Q: What does transition-state theory on HSE06-D3(BJ)//r2SCAN+rVV10 give for the reaction O-[C3H9Si]* + SiH(NMe2)3 → O-SiH(NMe2)2* + [C3H9Si]NMe2 (SiH(NMe2)3 = tris(dimethylamino)silane) at a full inhibitor layer of (dimethylamino)trimethylsilane (bound by SiMe3(NMe2) + H* → SiC3H9* + C2H7N; 2.8 per nm²), less one molecule per cell, on amorphous SiO2 with 4.1 OH per nm² (1.45 nm² cell, gas at 10 Pa) (remark: not checked against measurements; one patch of a glass that a learned potential made; the slab has a lower form; with estimated vibrations)?
A: The log10 of the net turnover frequency in s⁻¹ at 150 °C, neglecting competing reactions is -26.0, the log10 of the net turnover frequency in s⁻¹ at 250 °C, neglecting competing reactions is -21.6 and the log10 of the net turnover frequency in s⁻¹ at 350 °C, neglecting competing reactions is -18.6.

Task: estimate the transition-state theory on optB88-vdW//r2SCAN+rVV10 result for the reaction Mo(CO)6 → Mo(CO)5* + CO at a full inhibitor layer of hexafluoroacetylacetone (enol) (bound by Hhfac + NH2* → C5HO2F6* + NH3; 1.7 per nm²) on amorphous Si3N4 with 4.3×10¹⁴ cm⁻² NH2 and 4.3×10¹⁴ cm⁻² NH (A = 1.16 nm², P = 10 Pa) (remark: not checked against measurements; its edge-sharing tetrahedra may be unusually reactive; one patch of a glass that a learned potential made; the slab has a lower form; with estimated vibrations).
Answer: log10 of the net turnover frequency in s⁻¹ at 150 °C, neglecting competing reactions -17.8, log10 of the net turnover frequency in s⁻¹ at 250 °C, neglecting competing reactions -14.4 and log10 of the net turnover frequency in s⁻¹ at 350 °C, neglecting competing reactions -12.1

Q: What does transition-state theory on HSE06-D3(BJ)//r2SCAN+rVV10 give for the reaction O-H* + RuO4 → O-RuO3(OH)* on amorphous HfO2 with 6.7 OH/nm² (A = 1.19 nm², P = 10 Pa) (remark: r2SCAN+rVV10 missed its lab check on sticking probabilities; a structure isn't fully relaxed; one patch of a glass that a learned potential made; the product can fall back, so it assumes a further step that takes 1 s)?
A: The log10 of the net turnover frequency in s⁻¹ at 150 °C, neglecting competing reactions is -18.4, the log10 of the net turnover frequency in s⁻¹ at 250 °C, neglecting competing reactions is -17.5, the log10 of the net turnover frequency in s⁻¹ at 350 °C, neglecting competing reactions is -16.9 and the log10 of the net turnover frequency in s⁻¹ at 450 °C, neglecting competing reactions is -16.4.

Q: What does transition-state theory on optB88-vdW//r2SCAN+rVV10 give for the reaction Mo(PhEt)2 → C16H19Mo* + H* (by C-H scission; Mo(PhEt)2 = bis(ethylbenzene)molybdenum) at a full inhibitor layer of acetic acid (bound by AcOH → C2H3O2* + ½ H2; 7.4 per nm²) on bare W(110) (1.48 nm² cell, gas at 10 Pa) (remark: not checked against measurements; a structure isn't fully relaxed; from a constrained structure, not a true saddle; the final products' energy is unknown; the inhibitors move aside, over an unknown barrier; with estimated vibrations)?
A: The log10 of the net turnover frequency in s⁻¹ at 150 °C, neglecting competing reactions is -51.6, the log10 of the net turnover frequency in s⁻¹ at 250 °C, neglecting competing reactions is -42.3 and the log10 of the net turnover frequency in s⁻¹ at 350 °C, neglecting competing reactions is -36.0.

Task: estimate the transition-state theory on ωB97M-V//r2SCAN+rVV10 result for the reaction AlMe3 → AlMe2* + Me* (AlMe3 = trimethylaluminium) at a full inhibitor layer of bis(dimethylamino)dimethylsilane (bound by SiMe2(NMe2)2 + H* → SiC4H12N* + C2H7N; 1.8 per nm²), less one molecule per cell, on amorphous Al2O3 with 7.2 OH/nm² (A = 1.11 nm², P = 10 Pa) (remark: not checked against measurements; one patch of a glass that a learned potential made; the product can fall back, so it assumes a further step that takes 1 s; the slab has a lower form; with estimated vibrations).
Answer: log10 of the net turnover frequency in s⁻¹ at 150 °C, neglecting competing reactions 2.7, log10 of the net turnover frequency in s⁻¹ at 250 °C, neglecting competing reactions 2.1 and log10 of the net turnover frequency in s⁻¹ at 350 °C, neglecting competing reactions 0.6

Q: What does transition-state theory on rev-vdW-DF2//r2SCAN+rVV10 give for the reaction Ru(cymene)(chd) → C16H21Ru* + H* (by C-H scission; Ru(cymene)(chd) = (1,3-cyclohexadiene)(p-cymene)ruthenium) on Ru(0001) (clean surface) (A = 1.01 nm², P = 10 Pa) (remark: this method missed its lab check on sticking probabilities; a higher saddle may lie on the way; assumes that the H is carried off; crowded by its periodic images; the adsorbed molecule has a nearly broken bond; with estimated vibrations)?
A: The log10 of the net turnover frequency in s⁻¹ at 150 °C, neglecting competing reactions is 3.5, the log10 of the net turnover frequency in s⁻¹ at 250 °C, neglecting competing reactions is 4.1, the log10 of the net turnover frequency in s⁻¹ at 350 °C, neglecting competing reactions is 4.1 and the log10 of the net turnover frequency in s⁻¹ at 450 °C, neglecting competing reactions is 4.0.